DFT results

r²SCAN predicts that Hf1 In1 Rh2 (I4/mmm) has a CIE L* of 73, an a* value of 3, a CIE b* of 1 and a chroma in the CIE L*a*b* colour space of 3.